First-principles data

Crystal; System; Theory; Remark; Result
Al on Ga's site with added H near the interface of amorphous SiO2 on amorphous InGaZnO4; 6.4 Å into the amorphous InGaZnO4 from interface 1; HSE; "one site in one model; not checked against measurements"; "binding energy Eb referenced to an isolated H atom, positive for a bound state, for the Fermi level at the valence band maximum of amorphous InGaZnO4 5.54 eV; binding energy Eb referenced to an isolated H atom, positive for a bound state, for the Fermi level at the middle of the amorphous InGaZnO4 band gap 4.22 eV; Eb(H) at EF = EC of a-InGaZnO4 (vs. free H atom, Eb > 0 means bound) 2.91 eV"
defect complex of an oxygen vacancy and an added hydrogen atom near the a-HfO2/a-InGa3Zn2O8 heterointerface; in the amorphous HfO2, 0.1 Å away from interface 2; HISS; "one site in one model; the defect moves or rebonds away from this site; a lower structure may be missing; the passivant doesn't stay bonded at the defect; a nearby site is lower; a lower state of another sort isn't counted; not checked against measurements"; "binding energy Eb referenced to an isolated H atom, positive for a bound state, for the Fermi level at the valence band maximum of amorphous InGa3Zn2O8 5.35 eV; binding energy Eb referenced to an isolated H atom, positive for a bound state, for the Fermi level at the middle of the amorphous InGa3Zn2O8 band gap 3.44 eV"